Y₂Cr₂Ge₂C (C2/m) | DFT-r2SCAN | V_zz at the Ge nucleus 10.6 ×10²¹ V/m² | Ge quadrupolar asymmetry parameter η_Q 0.03 | modulus of the germanium nuclear quadrupole coupling e²Qq/h 50.2 MHz | highest Ge NQR frequency 8.36 MHz | V_zz at the C nucleus -3.15 ×10²¹ V/m² | C quadrupolar asymmetry parameter η_Q 0.36
Hf₆CoSn₂ (P-62m) | DFT-r2SCAN | V_zz at the Co nucleus 8.25 ×10²¹ V/m² | Co quadrupolar asymmetry parameter η_Q 0.00 | modulus of the cobalt nuclear quadrupole coupling e²Qq/h 83.8 MHz | highest Co NQR frequency 17.9 MHz | V_zz at the Sn nucleus 15.6 ×10²¹ V/m² | Sn quadrupolar asymmetry parameter η_Q 0.00
CsNbF6 (R-3) | DFT-r2SCAN | V_zz at the Cs nucleus 5.49 ×10²¹ V/m² | Cs quadrupolar asymmetry parameter η_Q 0.00 | modulus of the cesium nuclear quadrupole coupling e²Qq/h 0.455 MHz | highest Cs NQR frequency 0.098 MHz | V_zz at the Nb nucleus -1.72 ×10²¹ V/m² | Nb quadrupolar asymmetry parameter η_Q 0.00
Ca3ScRh8 (R3m) | DFT-r2SCAN | V_zz at the Sc nucleus -0.25 ×10²¹ V/m² | Sc quadrupolar asymmetry parameter η_Q 0.00 | modulus of the scandium nuclear quadrupole coupling e²Qq/h 1.35 MHz | highest Sc NQR frequency 0.288 MHz
LaAg₂BiO₂S₂ (P4mm) | DFT-r2SCAN | V_zz at the Bi nucleus -10.1 ×10²¹ V/m² | Bi quadrupolar asymmetry parameter η_Q 0.00 | modulus of the bismuth nuclear quadrupole coupling e²Qq/h 103 MHz | highest Bi NQR frequency 17.2 MHz | V_zz at the O nucleus 5.62 ×10²¹ V/m² | O quadrupolar asymmetry parameter η_Q 0.82
CoAuTe₄ (P2/m) | r²SCAN+rVV10 | V_zz at the Co nucleus 2.13 ×10²¹ V/m² | Co quadrupolar asymmetry parameter η_Q 0.68 | modulus of the cobalt nuclear quadrupole coupling e²Qq/h 21.6 MHz | highest Co NQR frequency 4.41 MHz
MoNiRh (Imm2) | DFT-r2SCAN | V_zz at the Mo nucleus -1.67 ×10²¹ V/m² | Mo quadrupolar asymmetry parameter η_Q 0.83 | modulus of the molybdenum nuclear quadrupole coupling e²Qq/h 0.889 MHz | highest Mo NQR frequency 0.242 MHz | V_zz at the Ni nucleus 0.92 ×10²¹ V/m² | Ni quadrupolar asymmetry parameter η_Q 0.27
Fe₄CoGa (P4/mmm) | DFT-r2SCAN | V_zz at the Co nucleus -1.85 ×10²¹ V/m² | Co quadrupolar asymmetry parameter η_Q 0.00 | modulus of the cobalt nuclear quadrupole coupling e²Qq/h 18.8 MHz | highest Co NQR frequency 4.02 MHz | V_zz at the Ga nucleus -1.89 ×10²¹ V/m² | Ga quadrupolar asymmetry parameter η_Q 0.00
Fr₂Mg₂Po₃ (C2/m) | r²SCAN+rVV10 | V_zz at the Fr nucleus 14.2 ×10²¹ V/m² | Fr quadrupolar asymmetry parameter η_Q 0.84 | V_zz at the Mg nucleus -0.32 ×10²¹ V/m² | Mg quadrupolar asymmetry parameter η_Q 0.74 | modulus of the magnesium nuclear quadrupole coupling e²Qq/h 1.54 MHz | highest Mg NQR frequency 0.424 MHz
Cr₂VS₄ (C2/m) | DFT-r2SCAN | V_zz at the Cr nucleus 1.01 ×10²¹ V/m² | Cr quadrupolar asymmetry parameter η_Q 0.74 | modulus of the chromium nuclear quadrupole coupling e²Qq/h 3.68 MHz | highest Cr NQR frequency 2.00 MHz | V_zz at the V nucleus 1.29 ×10²¹ V/m² | V quadrupolar asymmetry parameter η_Q 0.98
La₃CF₅ (C2/c) | DFT-r2SCAN | V_zz at the C nucleus 0.62 ×10²¹ V/m² | C quadrupolar asymmetry parameter η_Q 0.71
Ti₂Co₃In (P-3m1) | DFT-r2SCAN | V_zz at the In nucleus 1.23 ×10²¹ V/m² | In quadrupolar asymmetry parameter η_Q 0.00 | modulus of the indium nuclear quadrupole coupling e²Qq/h 22.9 MHz | highest In NQR frequency 3.82 MHz